Compound  System  Functional  Remark  Infrared intensity per cell for polarization perpendicular to the surface [km/mol]
hydroxylated α-cristobalite SiO2(101) (single silanols, 4.9 OH/nm²)  band of the antisymmetric deformation of CH3 bonded to Al (2 modes per cell) at the reacting site after the step O-SiMe3* + AlMe2(OiPr) → O-AlMe(OiPr)* + SiMe4 (earlier: SiMe3(NMe2) binds at O-H and loses NMe2 as HNMe2), 1.6 nm² cell  r2SCAN+rVV10  not checked against measurements; the product may have lower forms  0.3